When BeCuAgGeTe4 (space group I-4) is calculated with hybrid DFT (HSE06), the shear modulus (VRH average) is 23.54 GPa, the Hill Young's modulus EH is 61.14 GPa, the maximum zone-centre vibrational frequency of the computational cell is 449.0 cm⁻¹, the alloy formation enthalpy from the I-42m parent compounds BeCu2GeTe4 and BeAg2GeTe4 is 7.688 meV/atom, the ν_VRH is 0.299 and the longitudinal wave speed cL in a polycrystal is 3.758 km/s.
When Al1 Cu1 Y1 (space group C2/m, #12) is calculated with MACE-MPA-0 (machine-learned potential), the shear modulus (VRH average) is 31.90 GPa, the Hill Young's modulus EH is 83.37 GPa, the ν_VRH is 0.307, the longitudinal wave speed cL in a polycrystal is 4.743 km/s, the polycrystalline shear wave velocity is 2.504 km/s and the elastic Debye temperature θD is 309.5 K.
We ran PET-MAD-S 1.6 (machine-learned potential) on Al1 Ba2 Cu3 (space group Cm, #8) and found that its shear modulus (VRH average) is 9.09 GPa, its Hill Young's modulus EH is 24.79 GPa, its ν_VRH is 0.364, its longitudinal wave speed cL in a polycrystal is 2.811 km/s, its polycrystalline shear wave velocity is 1.298 km/s and its elastic Debye temperature θD is 148.4 K.
We ran PET-OMat-S (machine-learned potential) on Co2 Ga3 Nb3 (space group P-62m, #189) and found that its shear modulus (VRH average) is 50.54 GPa, its Hill Young's modulus EH is 136.8 GPa, its C11 is 227.3 GPa, its C12 is 93.77 GPa, its C13 is 145.7 GPa and its C33 is 173.3 GPa.
When Ba2 Ge1 O6 Zr1 (space group Fm-3m, #225) is calculated with PET-OMAD-S (machine-learned potential), the shear modulus (VRH average) is 97.84 GPa, the Hill Young's modulus EH is 244.4 GPa, the ν_VRH is 0.249, the longitudinal wave speed cL in a polycrystal is 6.571 km/s, the polycrystalline shear wave velocity is 3.799 km/s and the elastic Debye temperature θD is 532.7 K.
We ran PET-MAD-S 1.6 (machine-learned potential) on PbSn4SeTe4 (space group I4/mmm) and found that its shear modulus (VRH average) is 19.60 GPa, its Hill Young's modulus EH is 50.42 GPa, its C11 is 66.41 GPa, its C12 is 43.41 GPa, its C13 is 7.92 GPa and its C33 is 102.4 GPa.
When LiZn2AlS4 (space group I-42m) is calculated with PET-MAD-S 1.6+D3(BJ) (machine-learned potential), the shear modulus (VRH average) is 29.84 GPa, the Hill Young's modulus EH is 77.36 GPa, the C11 is 87.58 GPa, the C12 is 48.60 GPa, the C13 is 52.62 GPa and the C33 is 86.29 GPa.
When C2 Ga1 Ge1 V4 (space group P-6m2, #187) is calculated with PET-OMat-S (machine-learned potential), the shear modulus (VRH average) is 116.3 GPa, the Hill Young's modulus EH is 284.1 GPa, the C11 is 306.3 GPa, the C12 is 90.93 GPa, the C13 is 111.2 GPa and the C33 is 289.8 GPa.
When lanthanum chromate(V) (space group I41/a, #88) is calculated with MACE-MPA-0 (machine-learned potential), the shear modulus (VRH average) is 39.35 GPa, the Hill Young's modulus EH is 106.3 GPa, the maximum zone-centre vibrational frequency of the computational cell is 736.3 cm⁻¹, the ν_VRH is 0.351, the longitudinal wave speed cL in a polycrystal is 5.785 km/s and the polycrystalline shear wave velocity is 2.773 km/s.
We ran DFT-PBEsol on Ga2 In1 Si1 (space group Pmmm, #47) and found that its shear modulus (VRH average) is 16.56 GPa, its Hill Young's modulus EH is 45.45 GPa, its intraband plasma frequency ωp (isotropic average) is 9.550 eV, its bulk resistivity × MFP, directional mean is 7.315 10⁻¹⁶ Ω m², its ν_VRH is 0.372 and its longitudinal wave speed cL in a polycrystal is 3.656 km/s.
When Cd2 Hg1 S5 Zn2 (space group R3m, #160) is calculated with MACE-MPA-0 (machine-learned potential), the shear modulus (VRH average) is 19.10 GPa, the Hill Young's modulus EH is 51.31 GPa, the C11 is 79.25 GPa, the C12 is 42.88 GPa, the C13 is 35.62 GPa and the C33 is 105.5 GPa.
We ran PET-MAD-S 1.6 (machine-learned potential) on Mg1 S4 Te2 Zn5 (space group P3m1, #156) and found that its shear modulus (VRH average) is 25.47 GPa, its Hill Young's modulus EH is 66.88 GPa, its C11 is 98.64 GPa, its C12 is 41.76 GPa, its C13 is 34.15 GPa and its C33 is 119.9 GPa.